First-principles data

orthorhombic BiCl3 (bismuth chloride) (space group #63) | r2SCAN+rVV10, averaged at 300 K | average hole effective mass: 1.79 mₑ
rhombohedral perovskite AlBiO3 | r2SCAN+D4, averaged at 300 K | average hole effective mass: 2.47 mₑ
monoclinic Pb2SnP2O8 (space group #15) | r2SCAN, averaged at 300 K | average hole effective mass: 2.68 mₑ
rhombohedral CaHgO2 (calcium mercury oxide) (space group #166) | r2SCAN+rVV10, averaged at 300 K | average hole effective mass: 1.53 mₑ
tetragonal LiGeBO4 (space group #82) | r2SCAN+rVV10, averaged at 300 K | average hole effective mass: 4.72 mₑ
InOBr (space group Pmmn) | r2SCAN, averaged at 300 K | average hole effective mass: 1.12 mₑ
orthorhombic InOCl (space group #59) | r2SCAN, averaged at 300 K | average hole effective mass: 1.79 mₑ
rhombohedral TlGaF6 (thallium gallium fluoride) (space group #148) | r2SCAN+rVV10, averaged at 300 K | average hole effective mass: 4.07 mₑ
rhombohedral BaAl2O7B2 (space group #155) | r2SCAN+rVV10, averaged at 300 K | average hole effective mass: 6.92 mₑ
HgZn2F6 (space group Pnma) | r2SCAN+rVV10, averaged at 300 K | average hole effective mass: 3.25 mₑ
monoclinic BeGa2Br4 (beryllium gallium bromide) (space group #4) | r2SCAN+rVV10, averaged at 300 K | average hole effective mass: 1.66 mₑ
tetragonal BiAsO4 (space group #88) | r2SCAN+D4, averaged at 300 K | average hole effective mass: 1.26 mₑ
stolzite (WPbO4) | r2SCAN+rVV10, averaged at 300 K | average hole effective mass: 1.60 mₑ
trigonal BiI2O6Cl (space group #147) | r2SCAN, averaged at 300 K | average hole effective mass: 7.23 mₑ
InCl3 (space group C2/m) | r2SCAN+rVV10, averaged at 300 K | average hole effective mass: 3.18 mₑ
trigonal PbAsO3Cl (space group #147) | a calculation of effective masses (r2SCAN on HSE06+D3's structure, without spin-orbit coupling) | average hole effective mass: 0.81 mₑ | DOS effective mass of electrons m_de: 0.54 mₑ | m*_e along the lightest axis: 0.48 mₑ | effective electron mass m_n* in the direction of largest mass: 0.75 mₑ | vertical energy gap from the conduction band edge to the next band up: 1.73 eV | valence-band DOS effective mass: 1.24 mₑ